First-principles data

the gas-phase reaction Y(tBu)Cl2 → YCl2 + tBu | a collision-limit estimate on ωB97M-V//PBE0-D3(BJ) (remark: not checked against measurements) | log10 of an upper bound on the high-pressure rate constant in s⁻¹ (200 °C): -8.2 | log10 of an upper bound on the high-pressure rate constant in s⁻¹ (300 °C): -3.4 | log10 of an upper bound on the high-pressure rate constant in s⁻¹ (400 °C): 0.0
amorphous Si3N4, reaction Si-N + NH3 → Si-NH2 + H-N of one molecule with one Si-N bond, at one 1.8 Å bond picked for a low transition state, with the attacked Si bonded to 4 N, and the leaving N to 3 Si at angles of 114° and 115° to the bond | r²SCAN on r²SCAN+rVV10 geometries (remark: barely checked against measurements; a learned potential made the glass; other bonds change too; probably about 0.2 eV too low, to judge by coupled cluster on molecules; includes the molecule's move from another atom, where it may react more easily; the attacked bond doesn't fully break) | activation barrier (from the molecule's lowest state beside the bond): 1.66 eV
initially bare Si(100), with buckled dimers (p(2×2)), then modified (added H: 10.2 per nm²), recoil ejection of SiH2 from the surface, kick along the outward normal to the group SiH2 as a whole, which has 2 Si-Si bonds to the surface and whose Si lies 1.27 Å below the highest atom, 1.18 nm² cell at 0 K | PBEsol on r²SCAN geometries (remark: the same calculation in r2SCAN missed its lab check on differences between elements' cohesive energies) | frozen-atom removal energy (to take neutral SiH2 far away with every atom frozen): 5.09 eV
Co [Fm-3m], free-standing 1.21 nm thick (100) film, 7 atomic layers | RPBE on rescaled PBEsol geometries (remark: not checked against measurements) | excess energy over the bulk crystal (0 K): 0.246 eV/atom | excess energy per nominal surface area (0 K): 2.19 J/m²